MACE-MPA-0 (machine-learned potential) gives the (10-11) surface of Co4Cu (space group R-3m, rhombohedral) (8.5 Å film) a surface energy per unit area of 2.37 J/m^2. HSEsol gives the (001) surface of BeTl2GeTe4 (space group I-42m, tetragonal) (16.4 Å film) an ionization energy of 5.15 eV. MGGAC gives AsSeCl (space group P21/m, monoclinic) an electron effective mass m* of 0.52 mₑ. r2SCAN+SOC predicts that the (11-20) surface of Ag6Cu (space group R-3, rhombohedral) (11.2 Å film) (remark: doubtful: it includes the strain energy of another functional's geometry) has a surface energy per unit area of 1.13 J/m^2. HSE06 gives a neutral Ti-on-Zn antisite in Ti3ZnN (space group Pm-3m) (35-atom cell, from the pure elements) (remark: doubtful: it includes the strain energy of another functional's geometry) a defect formation energy of 0.55 eV. r2SCAN+SOC gives CaNi2SiAs (space group I4mm, tetragonal) an electronic density of states near the Fermi level (within about 0.4 eV) of 0.594 states/eV per atom. r2SCAN predicts that TiAlIr2Co8 (space group P-4m2) (remark: doubtful) has a magnetic moment per atom of 1.21 μ_B/atom. PBEsol predicts that MgHf4S8 (space group C2/m, monoclinic) has an electronic density of states near the Fermi level (within about 0.4 eV) of 0.321 states/eV per atom. PBEsol predicts that a neutral Sb vacancy in SrCa8Sb6 (space group R-3) (30-atom cell, from the pure elements) (remark: doubtful: it relaxed to a cell whose proportions differ from the given one's by over 8%) has a defect formation energy of 3.51 eV. HSE06 gives the (001) surface of VNbO4 (space group C2/m, monoclinic) (6.2 Å film) a calculated band gap E_g of 2.60 eV. rev-vdW-DF2 predicts that ordered SnS1.5Se0.5 (space group C2/m, monoclinic) has an atomic volume of 24.0 Å3/atom. rVV10 gives HfTiS2Se2 (space group Pm, monoclinic) an electronic density of states near the Fermi level (within about 0.4 eV) of 0.245 states/eV per atom. HSE06 predicts that substitutional chlorine on the iodine site (Cl_I) in ordered CsBr0.6I0.4 (space group C2/m, monoclinic) (1 in 6) has a unit cell dimension a of 18.90 Å, a unit cell dimension b of 5.175 Å, a c lattice constant of 13.56 Å, an average bond length at the dopant site (7 nearest neighbors) of 3.880 Å and a ΔV_atom/V_atom of -1.943 %. HSEsol gives substitutional manganese on the tantalum site (Mn_Ta) (site 1 of 2) in 6R-tantalum disulphide (1 in 8) (remark: doubtful) a total magnetization of the cell of 1.998 μB. r2SCAN predicts that ZrSn2S5Se (space group Cm, monoclinic) (remark: doubtful: it includes the strain energy of another functional's geometry) has a ΔH_f of -0.87 eV atom⁻¹. PBEsol gives Ni6In2SnSb (space group P-6m2) an electronic density of states near the Fermi level (within about 0.4 eV) of 0.604 states/eV per atom. r2SCAN predicts that substitutional vanadium on the chromium site (site 2 of 2) in CaCr2Se4 (space group P2/m, monoclinic) (1 in 8) has a unit cell dimension a of 6.386 Å, a unit cell dimension b of 3.785 Å, a c lattice constant of 6.972 Å, an average bond length at the dopant site (6 nearest neighbors) of 2.575 Å and a ΔV_atom/V_atom of 0.256 %. PBEsol gives TiCoGe (space group P63mc, hexagonal) a ΔH_f of -0.64 eV atom⁻¹. r2SCAN gives the (100) surface of Zr8Cu (space group I4/mmm) (14.2 Å film) a surface energy per unit area of 1.80 J/m^2. HISS gives ordered PtSe1.5Te0.5 (space group P3m1, trigonal) an electronic density of states near the Fermi level (within about 0.4 eV) of 0.194 states/eV per atom. r2SCAN+D3(BJ) gives a 2D form of SnPtO4 (space group C2/m, monoclinic) (1 layer) a ΔH_f of -1.06 eV atom⁻¹. r2SCAN gives substitutional chlorine on the nitrogen site (Cl_N) in Sc4NS (space group C2/m, monoclinic) (1 in 6) an electronic density of states near the Fermi level (within about 0.4 eV) of 0.693 states/eV per atom. LDA gives a neutral Mg-on-Ga antisite (5-fold site) in Sr2Mg4InGa3 (space group P-4m2) (30-atom cell) an electronic density of states near the Fermi level (within about 0.4 eV) of 0.514 states/eV per atom. r2SCAN+D3(BJ) gives a 2D form of NbSiSe (space group P4/nmm, tetragonal) (3 layers) an energy of cleavage of 0.55 J/m^2. PBEsol+DMFT predicts that GdCoSi3 (space group I4mm, tetragonal) has a maximum PM-phase persistent d-shell moment of 0.000 μB, a largest instantaneous d-shell magnetic moment of 1.310 μB and a quasi-particle mass in units of the bare band mass of 1.074. LDA predicts that a neutral vacancy on the copper sublattice (V_Cu) (site 2 of 2) in CaMg6Cu6 (space group C2/m, monoclinic) (26-atom cell, from the pure elements) (remark: doubtful: it includes the strain energy of another functional's geometry) has a defect formation energy of 1.35 eV. MS0 predicts that SrSnO2 (space group Pmmn, orthorhombic) has an atomic volume of 21.4 Å3/atom. mTASK predicts that Cs3Ag3AsP (space group R3m, rhombohedral) has an electron effective mass m* of 0.45 mₑ. HSE06 gives Sn6As2Se3S (space group P-1, triclinic) an electronic density of states near the Fermi level (within about 0.4 eV) of 0.350 states/eV per atom. r2SCAN gives the (010) surface of HfIn2 (space group Cmmm, orthorhombic) (6.7 Å film) a work function Φ of 4.03 eV. LDA gives substitutional arsenic on the phosphorus site (As_P) (site 5 of 6) in GaAl6NP6 (space group Cm, monoclinic) (1 in 18) a calculated largest spacing between adjacent energy levels near the Fermi level of 0.864 eV and a calculated HOMO-LUMO energy gap ΔE_HL of 0.864 eV. HSE06 predicts that a (010)-oriented film of Pd6AuZn2 (about 11 Å thick ({001} on the underlying tetragonal axes)) (remark: doubtful) has an electronic density of states near the Fermi level (within about 0.2 eV) of 0.353 states/eV per atom.